Calculated properties

When a (11-20)-oriented surface of EuGe2-type calcium disilicide (5.8 Å thick film) is calculated with PBE, the average DOS within approximately ±0.2 eV of the Fermi level is 0.506 states/eV per atom. We ran PBE on a (0001)-oriented surface of Mn3Ir (#194) (6.1 Å thick film) (remark: doubtful) and found that its average DOS within approximately ±0.2 eV of the Fermi level is 1.734 states/eV per atom.